bare wurtzite ZnO(10-10) surface, C atom (bonded to 3 H and C) of intact adsorbed EtOH, surface coverage 0.75 nm⁻² / PBEsol ΔSCF on r²SCAN+rVV10 geometries / EB(C 1s) (adsorbate-free surface E_vac = 0, calibrated to one experimental line): 290.16 eV
HfB2 (space group P6/mmm), Al migration by the vacancy mechanism, on Hf's site, paired with a vacancy of Hf / HSE06 on r²SCAN geometries (remark: not checked against measurements; an upper bound; a lower path may be missing; a hybrid on so coarse a k-mesh is unreliable in a metal; activation energies built on it missed their lab check) / migration barrier within the (001) plane: 5.58 eV
orthorhombic Sb2Se3, Pb-on-Sb substitution (Pb_Sb), Wyckoff position 4c, coordinated by 6 Se at an average distance of 2.95 Å / DD-RSH-CAM (remark: this method missed its lab check) / upper limit of the stable charge-state range: 1 e / lowest stable net charge: -1 e
bulk AlSb (F-43m) in which 3.12% of the aluminum sites are occupied by magnesium (impurity density 5.4×10²⁰ cm⁻³), periodically arranged neutral dopants, cell fixed to the undoped r2SCAN+rVV10 one / r2SCAN meta-GGA (remark: not checked against measurements) / spin–orbit coupling (SOC) contribution to the depth of EF below the valence band top for the pure host with rigid bands at the same hole density: 0.132 eV
the aqueous oxidation of the Ge-Si bond of GeH2(SiH3)-SiH3 (a cluster model of SiGe) by H2O2, 4 further explicit waters, etchant at 1 mol/L, multistep oxidation / ωB97M-V/SMD//B3LYP-D4 (remark: this method missed its lab check) / relative Gibbs energy of the pre-reactive complex (25 °C, separated reactants as zero): 27.4 kJ mol⁻¹ / ΔG (separated reactants → intermediate, bond uncleaved, T = 25 °C): 103.8 kJ mol⁻¹ / Gibbs energy of the second transition state relative to the separated reactants (Ge-O forms, Ge-Si breaks, O-O breaks and H transfer, 25 °C): 120.1 kJ/mol / G(product complex) − G(separated reactants) at 25 °C: -397.7 kJ mol⁻¹
non-crystalline In–Ga–Zn oxide with [In]:[Ga]:[Zn] = 2:1:1, O atom (bonded to 4 In; 2.73 Å from the defect) at an O vacancy holding two H (charge 0; as two H on metals; the missing O was bonded to 3 In; nearest metals In at 1.9 Å, In at 2.1 Å, In at 2.3 Å, In at 3.1 Å and Ga at 3.4 Å) / HSE06 on r²SCAN geometries (remark: such values missed their lab check; a learned potential made the glass; the sign means little, as η is near 1) / C_Q(¹⁷O): 3.35 MHz
initially clean Ta(110) after adsorption of 9.8 Cl atoms per nm², removal of one surface atom as Ta(g), 0.92 nm² slab cell / RPBE//r²SCAN+rVV10 (remark: not checked against measurements; an upper bound) / removal energy of the most easily removed site found, with surface species providing any ligands: 7.89 eV
anatase TiO2 (space group I41/amd), Bi on Ti's site, charge 0, spin 1/2, about D2d symmetry / PBEsol on HSE06 geometries (remark: this charge is never the stable one) / total bismuth spin population: 0.18 electrons / total oxygen spin population: 0.64 electrons / total titanium spin population: 0.18 electrons
amorphous In-Ga oxide (In:Ga = 1:5), Ga atom (with a share of the trapped electrons; neighbours O at 1.82, 1.86 and 1.91 Å; nearest metal Ga at 2.43 Å; 1.27 Å from the defect) at an O vacancy (charge 0; the missing O was bonded to 1 In and 2 Ga; nearest metals Ga at 1.3 Å, Ga at 1.8 Å, In at 2.4 Å, Ga at 3.3 Å and Ga at 3.6 Å) / HSE06 ΔSCF on r²SCAN geometries (remark: not checked against measurements; a learned potential made the glass) / Ga 2p chemical shift in binding energy, referenced to the average of all Ga sites in the defect-free film: -1.11 eV
8-formula-unit KTaO3 perovskite supercell with 2 Na substituted for K, one SQS supercell, lattice and ions fully relaxed / DFT-LDA (remark: not checked against measurements) / total energy relative to the perovskite end members (0.75 KTaO3 + 0.25 NaTaO3): 40.5 meV per formula unit
Ti diffusing along the (11-21)[1-100] STGB of hcp Ru / GGA-PBEsol (remark: the same calculation in r2SCAN missed its lab check) / Arrhenius activation energy for diffusion along [1-100], including any point-defect formation term: 3.47 eV / Arrhenius activation energy for diffusion along [11-2-6], including any point-defect formation term: 3.49 eV / activation energy difference relative to bulk diffusion, along the easiest direction: -1.85 eV / minimum Qgb plus segregation energy, relative to lattice diffusion: -2.29 eV
gas-phase reaction SiH3N(CH3)2 + (CH3)2NNH2 → SiH3NHN(CH3)2 + HN(CH3)2 / transition-state theory with Eckart tunneling on PW6B95-D3(BJ)//ωB97X-D3(BJ) (remark: the same calculation in ωB97M-V missed its lab check on rates) / log10 of the high-pressure-limit rate constant (cm³ molecule⁻¹ s⁻¹) at 100 °C: -29.2 / log10 of the high-pressure-limit rate constant (cm³ molecule⁻¹ s⁻¹) at 200 °C: -26.5 / log10 of the high-pressure-limit rate constant (cm³ molecule⁻¹ s⁻¹) at 300 °C: -24.7 / log10 of the high-pressure-limit rate constant (cm³ molecule⁻¹ s⁻¹) at 400 °C: -23.4
2H-MoSe2 (P63/mmc) with W on 4.17% of the Mo sites (6.7×10²⁰ cm⁻³), bulk layered crystal, periodic array of neutral dopants, at the undoped r2SCAN+rVV10 lattice, no spin-orbit coupling / TASK on r²SCAN+rVV10 geometries (remark: not checked against measurements) / ΔEV on doping (host-core aligned): 0.001 eV / spectral weight retained by the valence band edge: 100 % / atom-projected weight of W at the valence band edge EV: 2.3 % / ΔE_CBM (doped minus undoped, host cores aligned): 0.004 eV / conduction-band-edge spectral weight after doping: 96 % / W contribution to the conduction band minimum: 0.9 %
HfO2(-111) (monoclinic, hydroxylated, 2.3 terminal OH + 2.3 bridging OH + 2.3 H2O per nm²), surface O atom (bonded to 3 Hf, and to Si of the adsorbate; 1.4 Å below the adsorbate-free surface's top heavy atom) beside reacted SiCl4 (split into Cl3Si (on Hf and O) and Cl (with no bond to the surface)), surface coverage 0.76 nm⁻² / HSE06 ΔSCF on r²SCAN+rVV10 geometries (remark: its lab check passed, but had no case like this; other products may be lower) / EB(O 1s) (adsorbate-free surface E_vac = 0, calibrated to one experimental line): 535.42 eV / XPS chemical shift of O 1s from the substrate component: 0.70 eV
amorphous GaZnO_x (Ga/Zn = 1/2), Zn atom (bonded to 4 O; 3.85 Å from the defect) at an O vacancy (charge +2; the missing O was bonded to 1 Ga and 2 Zn; nearest metals Zn at 2.1 Å, Zn at 2.1 Å, Ga at 2.5 Å, Zn at 2.9 Å and Zn at 3.3 Å) / LAK on r²SCAN geometries (remark: such values missed their lab check; a learned potential made the glass; includes a lasting rearrangement of the glass) / ⁶⁷Zn NQCC (C_Q): 26.3 MHz
bulk InAs (F-43m) in which 3.12% of the indium sites are occupied by mercury (impurity density 5.6×10²⁰ cm⁻³), ordered neutral dopants, r2SCAN+rVV10 lattice parameters of the pristine host, spin-orbit coupling neglected / r2SCAN meta-GGA (remark: the same calculation in HSE06 missed its lab check) / computed bandgap shift upon doping, measured between the host-like band edges: -0.065 eV
monoclinic Ga2O3, Mo-on-Ga substitution (Mo_Ga), charge +2, spin 1/2, on the Ga site with 6 O at a mean 2.00 Å, about Cs symmetry, nucleus: Ga with 4 O at 1.81 to 1.94 Å, 3.38 Å from the atom with the most spin / HSE06 hybrid DFT (remark: the isotropic part lacks core polarization) / isotropic hf interaction constant a of ⁶⁹Ga: 6.05 MHz / Ga-69 dipolar hyperfine constant A_dip (A∥ = A_iso + 2A_dip): 0.43 MHz
a-Nb2O5, one Kr atom, at one cell's bottleneck, in a ring of 7 Nb and 7 O atoms, centred 1.97 Å from the nearest atom of the undisturbed glass, closest contact Kr to O 2.72 Å / r²SCAN+rVV10 (remark: not checked against measurements; a learned potential made the glass; bonds of the glass change) / gas permeation barrier, taken as the maximum insertion energy along the easiest path through the glass with respect to the free gas: 2.95 eV / percolation barrier for diffusion through the glass, measured from the deepest site: 2.45 eV / zero-point energy correction to the permeation barrier: 0.02 eV
hexagonal GaN, Li-Zn pair (Li_Ga–Zn_Ga), net spin moment: 2 μB for charge +1, 1 μB for charge 0 / HISS / mass-weighted displacement ΔQ between charge states +1 and 0: 2.22 amu^½ Å / ΔR_max between charge states +1 and 0: 0.14 Å
bare W(100) surface, one impact of a neutral 25 eV He atom, incidence ⊥ surface, two top-layer W atoms 1.16 and 1.63 Å off the incident axis, slab T = 0 K, depth from the top host atom (+ below, − above) / r²SCAN molecular dynamics (remark: one trajectory, not a mean) / slab kinetic energy at 12.8 fs: 0.35 eV / slab kinetic energy at 15.3 fs: 0.58 eV / slab kinetic energy at 36 fs: 2.17 eV / slab kinetic energy at 60.4 fs: 3.81 eV / slab kinetic energy at 124.9 fs: 6.21 eV / slab kinetic energy at 247.8 fs: 6.13 eV
the reaction SiH3CH3* → CH3* + SiH3* on Si-terminated NiSi2(111) precovered with 9.5 Cl per nm², 1.15 nm² cell / r²SCAN+rVV10//rev-vdW-DF2 (remark: the same calculation in rev-vdW-DF2 missed its lab check on clean surfaces' barriers; the surface itself rearranges; the layer rearranges into a higher form than its reference, and a lower one may exist; the barrier may be too high, as the path starts above the reactants' lowest state) / activation energy of the reverse reaction from the separately adsorbed products: 2.20 eV
reaction Ir(CH2CHCHCH2)Cp(g) + 31/10 N2H4(g) → Ir(s) + 31/5 HCN(g) + 3 H2(g) + 14/5 CH4(g) / rev-vdW-DF2 (remark: this method missed its lab check, putting depositions too far uphill) / ΔEel for the reaction: 2.62 eV / Gibbs free energy change at 200 °C for gaseous reactants and products each at 1 bar: -4.26 eV / Gibbs free energy change at 300 °C for gaseous reactants and products each at 1 bar: -5.43 eV / Gibbs free energy change at 400 °C for gaseous reactants and products each at 1 bar: -6.61 eV
rock-salt MgO, F-Sc pair (F_O–Sc_Mg), lowest-energy configuration for each charge state / HSE06 hybrid DFT (remark: the pair may not be bound; the supercell may bias an open shell's anisotropy; not checked against measurements) / ε(+2/+1) − E_VBM at ΔV/V = -1.5% (hydrostatic): 5.528 eV / ε(+2/+1) − E_VBM at ΔV/V = +1.5% (hydrostatic): 5.533 eV / ε(+2/+1) − E_VBM at -2% (001) biaxial strain, lowest-energy orientation: 5.433 eV / ε(+2/+1) − E_VBM at +2% (001) biaxial strain, lowest-energy orientation: 5.486 eV / defect level E(+2/+1) − Ev in the most stable orientation, uniaxially stressed along [110] to -1% strain: 5.485 eV / defect level E(+2/+1) − Ev in the most stable orientation, uniaxially stressed along [110] to +1% strain: 5.470 eV
diamond cubic Si, Au-Ge pair (Au_Si–Ge_Si), net spin moment: 2 μB for charge +1, 3 μB for charge 0 / r2SCAN meta-GGA (remark: the spin is unsure; from an extrapolated curve; such barriers missed their lab check, and real ones can be far lower) / classical thermal barrier for electron capture from the 1D configuration-coordinate model, starting charge state +1: 1.25 eV / classical h⁺ capture barrier (CCD curve crossing, q_initial = 0): 0.10 eV